Computed values

## TaWSi4 [P4/mmm], (101) surface
r2SCAN results
work function: 5.0 eV

## intermetallic ZrCu$_2$Zn (221) [Fm-3m]
r2SCAN results
work function: 3.5 eV

## CeB2C [R-3m], (0001) surface
r2SCAN results
work function: 2.5 eV

## intermetallic MoPt (101) [Pmma]
r2SCAN results
work function: 4.4 eV

## alpha-Zr (10-13)
r2SCAN results
work function: 3.5 eV
measured: Zr (P63/mmc): work function = 4.12 eV (thermionic emission)

## intermetallic Fe$_6$Co (11-20) [R-3m]
r2SCAN results
work function: 4.9 eV

## LaAgAl2 [Cmcm], (100) surface
r2SCAN results
work function: 3.4 eV

## platinum silver silicide Pt$_5$AgSi [P4/mmm], (111) face
r2SCAN results
work function: 5.1 eV

## Heusler Rh2CuSn [Fm-3m], (221) surface
r2SCAN results
work function: 4.6 eV

## Sc3GeN2 [P63/mmc], (10-10) surface
r2SCAN+rVV10 results
work function: 3.0 eV

## intermetallic Ni$_5$GaAl$_2$ (101) [I4/mmm], non-spin-polarized
r2SCAN results
work function: 4.6 eV

## intermetallic La$_3$MgBi$_5$ (30-34) [P6$_3$/mcm]
PBEsol results
work function: 3.8 eV

## niobium iron silicide Nb$_4$Fe$_4$Si$_7$ [I4/mmm], (211) face
r2SCAN results
work function: 4.2 eV

## C40 TaSi2 [P6422], (11-21) surface
r2SCAN results
work function: 4.4 eV
measured: TaSi2 (P6222): work function = 4.71 eV (298 K)

## niobium gallium carbide Nb$_4$GaC$_2$ [P6$_3$/mmc], (20-21) face
r2SCAN results
work function: 4.1 eV

## PbY4N3 [P63/mmc], (21-30) surface
r2SCAN results
work function: 2.5 eV

## Ca4OsN4 [P-1], (01-1) surface
r2SCAN results
work function: 2.9 eV

## aluminum germanide Al$_5$Ge [Cmmm], (111) face
PBEsol results
work function: 4.1 eV

## NdPd3S4 [No. 223], (211) surface plane
r2SCAN results
work function: 5.0 eV

## intermetallic PdBi (10-12) [P6$_3$/mmc]
r2SCAN results
work function: 4.5 eV

## D8m W$_5$Si$_3$ (110)
r2SCAN results
work function: 4.8 eV

## rutile-type IrO$_2$ (100)
r2SCAN results
work function: 6.2 eV

## MgSn2As2 [R-3m], (01-18) surface
r2SCAN+rVV10 results
work function: 4.1 eV

## Ti$_4$NbSiSb$_2$ (101) [I4/mcm]
r2SCAN results
work function: 3.8 eV

## half-Heusler ZrPdSn (100)
r2SCAN results
work function: 3.8 eV

## intermetallic Mn$_5$Ga (31-2) [C2/m]
r2SCAN results
work function: 4.4 eV

## intermetallic Nb$_3$WMo$_6$ (011) [P2$_1$/m]
r2SCAN results
work function: 3.8 eV

## intermetallic Nb$_5$Mo (010) [C2/m]
r2SCAN results
work function: 4.5 eV

## HfPd5 [C2/m], (100) surface
r2SCAN+rVV10 results
work function: 4.7 eV

## iron aluminum germanide Fe$_3$Al$_2$Ge [P6$_3$/mmc], (10-10) face
r2SCAN results
work function: 4.6 eV

## niobium tungsten boride Nb$_3$W$_2$B$_6$ [Cmmm], (081) face
r2SCAN results
work function: 4.6 eV

## cobalt nickel silicide CoNi$_3$Si$_4$ [P2$_1$/m], (001) face, non-spin-polarized
RPBE results
work function: 4.4 eV